Computed values

We ran DFT-HSE06 on ordered Hg0.625Zn0.375Te (P1) and found that its calculated widest band gap in the vicinity of the Fermi level is 0.581 eV and its calculated energy gap between occupied and unoccupied states is 0.581 eV.